First-principles data

[DFT (r2SCAN)] Ta2Mn intermetallic in #139: energy width of the hyperbolic regime = 0.00 eV, chroma C* = 2, lightness in CIE L*a*b* colour space = 82, colour coordinate a* = 0.00, CIE 1976 colour parameter b* = -2, smallest principal value of ħω_p = 3.95 eV